Computed values

1. Ta2Ge [Pnma]: LDA D(E) averaged from about 0.4 eV below to about 0.4 eV above EF 0.395 states/eV per atom
2. trigonal S2SeY3 [P-3m1], Sc substitutional on Y (Sc_Y) (next to 6 S), 1/12 substitution: HSE06 D(E) averaged from about 0.4 eV below to about 0.4 eV above EF 0.423 states/eV per atom
3. NbS6SnW, Se substitutional on S (Se_S) (next to 2 Nb and 1 W) in a sheet, 1/30 substitution: PBEsol D(E) averaged from about 0.4 eV below to about 0.4 eV above EF 0.350 states/eV per atom
4. monoclinic Al10Cu2Pt3 [C2/m], neutral missing Al atom (v_Al) (site 2 of 5), simulation box of 45 atoms: BLYP (remark: doubtful: the k-mesh, or the interpolation on it, may be too coarse) D(E) averaged from about 0.4 eV below to about 0.4 eV above EF 0.370 states/eV per atom
5. monoclinic Hf2NbS8Sn [P2/m], P substitutional on S (P_S) (next to 1 Hf and 2 Sn), 1/16 substitution: r2SCAN+D3(BJ) D(E) averaged from about 0.4 eV below to about 0.4 eV above EF 0.191 states/eV per atom
6. YCo2Ir3 [Cmmm]: r2SCAN D(E) averaged from about 0.4 eV below to about 0.4 eV above EF 1.362 states/eV per atom
7. tetragonal AlPd4Sr2Zn3 [P-4m2]: MGGAC D(E) averaged from about 0.4 eV below to about 0.4 eV above EF 0.367 states/eV per atom
8. covellite cupric sulfide: r2SCAN D(E) averaged from about 0.4 eV below to about 0.4 eV above EF 0.325 states/eV per atom